| Formula | Space group | Case | Functional | Result |
|---|---|---|---|---|
| SrCu2SiS4 | No. 121 | (001) plane strained biaxially by +1.2% | PBEsol | lowest zone-center optical phonon frequency (negative if imaginary) 54.03 1/cm |
| RbLiCdF6 (rubidium lithium cadmium fluoride) | No. 149 | - | HSE03 | lowest zone-center optical phonon frequency (negative if imaginary) -234.9 1/cm |
| ordered Hf0.2Ti0.8S2 | No. 12 | (001) plane strained biaxially by -0.8% | HSE06 | calculated bandgap energy 0.8 eV |
| Sr2Fe2OS2F2 | No. 139 | - | HSE12 | lowest zone-center optical phonon frequency (negative if imaginary) 79.28 1/cm |
| ordered Mg0.75Zn0.25O | No. 156 | (0001) plane strained biaxially by +1.5% | PET-OMat-S (machine-learned potential) | average lattice thermal conductivity at room temperature 33.82 W/m-K; lattice thermal conductivity perpendicular to the c axis at room temperature 41.58 W/m-K; lattice thermal conductivity κL along c at room temperature 18.30 W/m-K; average lattice thermal conductivity of the isotopically pure crystal at room temperature 36.24 W/m-K |
| ZnAt2 | P-3m1 | - | rVV10 | lowest zone-center optical phonon frequency (negative if imaginary) 36.67 1/cm |
| TaSb2N3 | No. 123 | - | MACE-MPA-0 (machine-learned potential) | ΔEf 0.6 eV/atom |
| BaMnAs | P4/nmm | - | rVV10+SOC | magnetic moment 0.6 μ_B/atom |
| ordered Sn0.2Ge0.8S0.4Te0.6 | No. 8 | - | PBEsol | conduction-band effective mass 0.12 m_0 |
| ordered In0.5Al0.5P0.5As0.5 | No. 17 | - | r2SCAN | aggregate shear-wave velocity VS 3.025 km s⁻¹; Debye characteristic temperature from elastic data 346.9 K |
| MgAu4Sn | F-43m | - | PBEsol | polycrystalline Poisson's ratio ν (Hill average) 0.405; longitudinal wave velocity of the polycrystalline aggregate 3.345 km s⁻¹; aggregate shear-wave velocity VS 1.338 km s⁻¹; Debye characteristic temperature from elastic data 167.8 K |
| SrCaAuAs (strontium calcium gold arsenide) | No. 216 | - | r2SCAN | ρ 6.462 g/cm³; avg. NN distance rNN 3.219 angstrom; a-axis lattice constant 7.433 angstrom; average distance from the As site to its 8 nearest neighbors 3.219 angstrom |